{"formula": "ZnTe", "case": "Cl on the Te site complexed with a H interstitial defect", "xc": "HSE06 hybrid DFT", "Eb (Fermi energy at the valence band edge, positive = bound) [eV]": -0.28, "Eb (Fermi energy at mid-gap, positive = bound) [eV]": 1.16, "Eb (neutral defects, positive = bound) [eV]": 2.76}
{"formula": "AlN", "case": "Ge on the Al site complexed with Ti on the Al site", "xc": "HSE06 hybrid DFT", "Eb (Fermi energy at the valence band edge, positive = bound) [eV]": -0.57, "Eb (Fermi energy at mid-gap, positive = bound) [eV]": -0.57, "Eb (Fermi energy at the conduction band edge, positive = bound) [eV]": 0.23, "Eb (neutral defects, positive = bound) [eV]": 0.91}
{"formula": "monoclinic Ga2O3", "case": "Ca on the Ga site complexed with N on the O site", "xc": "PBE0", "Eb ((Ca_Ga-N_O)^{3+} formed from Ca_Ga^{-} + N_O^{4+}, positive = bound) [eV]": 1.55, "Eb ((Ca_Ga-N_O)^{-} formed from Ca_Ga^{-} + N_O^{0}, positive = bound) [eV]": -0.52, "Eb ((Ca_Ga-N_O)^{2-} formed from Ca_Ga^{-} + N_O^{-}, positive = bound) [eV]": -0.98}
{"formula": "bixbyite In2O3", "case": "Ge on the In site complexed with Zn on the In site", "xc": "HSE06 hybrid DFT", "remark": "the host may rearrange around Zn_In(+1)", "Eb (Fermi level at the host's own trapped hole's level, positive = bound) [eV]": -0.29}
{"formula": "monoclinic ZrO2", "sg": "No. 14", "case": "Cl on the O site complexed with Sc on the Zr site", "xc": "r2SCAN meta-GGA", "Eb ((Cl_O-Sc_Zr)^{0} formed from Cl_O^{+} + Sc_Zr^{-}, positive = bound) [eV]": 0.68, "Eb ((Cl_O-Sc_Zr)^{-} formed from Cl_O^{0} + Sc_Zr^{-}, positive = bound) [eV]": 0.54}
{"formula": "CdTe", "case": "Ga on the Cd site complexed with a missing Te atom", "xc": "r2SCAN meta-GGA", "Eb ((Ga_Cd-V_Te)^{3+} formed from Ga_Cd^{+} + V_Te^{2+}, positive = bound) [eV]": -0.80, "Eb ((Ga_Cd-V_Te)^{+} formed from Ga_Cd^{+} + V_Te^{0}, positive = bound) [eV]": 0.38}
{"formula": "α-quartz SiO2", "sg": "P3221", "case": "Hf on Si's site next to P on Si's site", "xc": "HSE06 hybrid DFT", "Eb (Fermi energy at the valence band edge, positive = bound) [eV]": 0.36, "Eb (Fermi energy at mid-gap, positive = bound) [eV]": 0.36, "Eb (neutral defects, positive = bound) [eV]": 0.45}
{"formula": "β-Si3N4", "case": "H interstitial defect complexed with an O interstitial defect", "xc": "PBE0", "remark": "the host may rearrange around O_i(-2)", "Eb ((H_i-O_i)^{3-} formed from H_i^{-} + O_i^{2-}, positive = bound) [eV]": -0.66}
{"formula": "anatase (TiO2)", "case": "Y on the Ti site complexed with Y on the Ti site", "xc": "r2SCAN meta-GGA", "remark": "the host may rearrange around Y_Ti–Y_Ti(+2); the host may rearrange around Y_Ti(+1)", "Eb ((Y_Ti-Y_Ti)^{2+} formed from Y_Ti^{+} + Y_Ti^{+}, positive = bound) [eV]": -0.18}
{"formula": "rutile GeO2", "sg": "No. 136", "case": "germanium–oxygen divacancy", "xc": "HSE06 hybrid DFT", "remark": "the host may rearrange around v_Ge–v_O(+1); v_Ge–v_O can rearrange into a lower defect; the host may rearrange around v_Ge(-1); v_Ge can rearrange into a lower defect", "Eb ((V_Ge-V_O)^{+} formed from V_Ge^{-} + V_O^{2+}, positive = bound) [eV]": 3.04}
{"formula": "4H-SiC", "case": "B on the C site complexed with Sc on the Si site", "xc": "HSE06 hybrid DFT", "remark": "B_C–Sc_Si(+3) can rearrange into a lower defect; B_C–Sc_Si(+3) has rearranged away from the named sites; B_C–Sc_Si can rearrange into a lower defect", "Eb ((B_C-Sc_Si)^{3+} formed from B_C^{+} + Sc_Si^{0} + 2 h⁺, positive = bound) [eV]": 1.92}
{"formula": "ferroelectric orthorhombic HfO2", "case": "Si on the Hf site complexed with Sr on the Hf site", "xc": "HSE06 hybrid DFT", "Eb ((Si_Hf-Sr_Hf)^{2-} formed from Si_Hf^{0} + Sr_Hf^{2-}, positive = bound) [eV]": 0.86}
{"formula": "A-type La2O3", "case": "Hf on the La site complexed with a missing La atom", "xc": "PBE0", "remark": "the host may rearrange around v_La(-1)", "Eb ((Hf_La-V_La)^{0} formed from Hf_La^{+} + V_La^{-}, positive = bound) [eV]": 0.92}
{"formula": "CuAu-I ordered InGaAs2", "sg": "P-4m2", "case": "C on As's site next to Si on In's site, an ordered alloy", "xc": "HSE06 hybrid DFT", "remark": "C_As–Si_In(0) can rearrange into a lower defect", "Eb ((C_As-Si_In)^{0} formed from C_As^{-} + Si_In^{+}, positive = bound) [eV]": 0.36}
{"formula": "α-Al2O3", "sg": "R-3c", "case": "C on Al's site next to a vacancy of Al", "xc": "PBE0", "remark": "v_Al can rearrange into a lower defect", "Eb ((C_Al-V_Al)^{+} formed from C_Al^{+} + V_Al^{0}, positive = bound) [eV]": 1.57, "Eb ((C_Al-V_Al)^{0} formed from C_Al^{+} + V_Al^{-}, positive = bound) [eV]": 1.98, "Eb ((C_Al-V_Al)^{-} formed from C_Al^{+} + V_Al^{2-}, positive = bound) [eV]": 2.22, "Eb ((C_Al-V_Al)^{2-} formed from C_Al^{+} + V_Al^{3-}, positive = bound) [eV]": 2.40}
{"formula": "diamond cubic Si", "sg": "Fd-3m", "case": "B on Si's site next to interstitial Ni", "xc": "r2SCAN meta-GGA", "Eb ((B_Si-Ni_i)^{-} formed from B_Si^{-} + Ni_i^{0}, positive = bound) [eV]": 0.14}
{"formula": "monoclinic InGaZnO4", "sg": "No. 10", "case": "Al on the Ga site complexed with a H interstitial defect, ordered alloy", "xc": "HSE06 hybrid DFT", "Eb ((Al_Ga-H_i)^{+} formed from Al_Ga^{0} + H_i^{+}, positive = bound) [eV]": 0.03}
{"formula": "cubic CaF2", "sg": "No. 225", "case": "O on the F site complexed with Y on the Ca site", "xc": "HSE06 hybrid DFT", "remark": "the host may rearrange around O_F–Y_Ca(+2); the host may rearrange around O_F(+1)", "Eb ((O_F-Y_Ca)^{2+} formed from O_F^{+} + Y_Ca^{+}, positive = bound) [eV]": -0.45}
{"formula": "2H-MoS2", "sg": "No. 194", "case": "O on the S site complexed with O on the S site", "xc": "HSE06 hybrid DFT", "Eb (Fermi energy at the valence band edge, positive = bound) [eV]": 0.23, "Eb (Fermi energy at mid-gap, positive = bound) [eV]": 0.23, "Eb (Fermi energy at the conduction band edge, positive = bound) [eV]": 0.23, "Eb (neutral defects, positive = bound) [eV]": 0.23}
{"formula": "GaN", "case": "Fe on the Ga site complexed with Zn on the Ga site", "xc": "r2SCAN meta-GGA", "Eb ((Fe_Ga-Zn_Ga)^{0} formed from Fe_Ga^{0} + Zn_Ga^{0}, positive = bound) [eV]": 0.46, "Eb ((Fe_Ga-Zn_Ga)^{-} formed from Fe_Ga^{0} + Zn_Ga^{-}, positive = bound) [eV]": 0.04}
{"formula": "zinc-blende SiGe", "case": "missing Si atom complexed with a H interstitial defect, ordered alloy", "xc": "r2SCAN meta-GGA", "Eb ((V_Si-H_i)^{+} formed from V_Si^{0} + H_i^{+}, positive = bound) [eV]": 1.65, "Eb ((V_Si-H_i)^{0} formed from V_Si^{-} + H_i^{+}, positive = bound) [eV]": 1.88, "Eb ((V_Si-H_i)^{-} formed from V_Si^{0} + H_i^{-}, positive = bound) [eV]": 1.97, "Eb ((V_Si-H_i)^{2-} formed from V_Si^{-} + H_i^{-}, positive = bound) [eV]": 1.53, "Eb ((V_Si-H_i)^{3-} formed from V_Si^{2-} + H_i^{-}, positive = bound) [eV]": 1.28}
{"formula": "cubic Sc2O3", "case": "N on the O site complexed with Si on the Sc site", "xc": "HSE06 hybrid DFT", "Eb ((N_O-Si_Sc)^{2-} formed from N_O^{-} + Si_Sc^{-}, positive = bound) [eV]": 0.49}
{"formula": "ZnO", "case": "Si on the Zn site complexed with Sn on the Zn site", "xc": "PBE0", "remark": "Si_Zn–Sn_Zn(+4) may not be converged", "Eb ((Si_Zn-Sn_Zn)^{4+} formed from Si_Zn^{2+} + Sn_Zn^{2+}, positive = bound) [eV]": -1.57}
{"formula": "GaP", "case": "Cd on the Ga site complexed with a missing Ga atom", "xc": "HSE06 hybrid DFT", "remark": "Cd_Ga–v_Ga can rearrange into a lower defect; v_Ga can rearrange into a lower defect", "Eb (Fermi energy at mid-gap, positive = bound) [eV]": -0.10, "Eb (Fermi energy at the conduction band edge, positive = bound) [eV]": -0.91}